Simulation summary

## ordered ZrPtSn$_{0.25}$Ge$_{0.25}$Si$_{0.5}$ (space group Pm, no. 6), under uniaxial strain of -1.2% in the [001] direction
HSE06 results
maximum first-shell bond length around germanium: 2.682 Å
avg. transverse strain ε$_{T}$: 0.360 %

## Si2GeSn (space group Pmm2), +4.5% biaxial strain in the (001) plane
r2SCAN results
maximum first-shell bond length around germanium: 2.637 Å
strain along the (001) plane normal: -3.594 %

## Ge$_{2}$HfNi (space group Pmn2$_{1}$, no. 31), +1.5% (100) biaxial strain
r2SCAN results
maximum first-shell bond length around germanium: 3.142 Å
strain along the (100) plane normal: -1.015 %

## GePdTi (space group Pnma, no. 62), under 20 GPa pressure
r2SCAN results
maximum first-shell bond length around germanium: 2.711 Å
relative change in volume ΔV/V$_{0}$: -9.290 %

## CuGeP$_{3}$Si (space group Cm, no. 8), -0.75% (100) biaxial strain
r2SCAN results
maximum first-shell bond length around germanium: 2.431 Å
strain along the (100) plane normal: 0.458 %